{"formula": "(010)-oriented PtNiGeSi surface", "sg": "P21/m", "case": "7.2 Å film", "xc": "GGA-PBEsol", "remark": "doubtful: it includes the strain energy of another functional's geometry", "surface formation energy [J/m^2]": 1.6}
{"formula": "AsPV2O8", "sg": "Amm2", "xc": "SevenNet-0 (machine-learned potential)", "K0 [GPa]": 86}
{"formula": "VSnSSe3", "sg": "Cm", "case": "2D sheet, 1 layer", "xc": "PBE+D3(BJ)", "average nearest-neighbour interatomic distance [angstrom]": 2.471, "vertical distance between the top and bottom atoms [angstrom]": 3.105, "length of lattice vector a [angstrom]": 3.483, "lattice constant b [angstrom]": 6.531}
{"formula": "In3Al2GaSe6", "case": "2D sheet", "xc": "GGA-PBE", "remark": "doubtful", "E_vac − E_CBM [eV]": 4.5}